Compound, Space group, Functional, Result
intermetallic MgTiPdIn, P4mm, DFT-PBEsol, ΔE_f -0.40 eV per atom
In₄NAs₃, Pmm2, HSEsol, volume per atom 23.9 Å^3/atom